compound	space group	theory	surface energy [J/m2]
cubic ZnIrTi₆(210) slab	Pm3̄	r²SCAN	2.0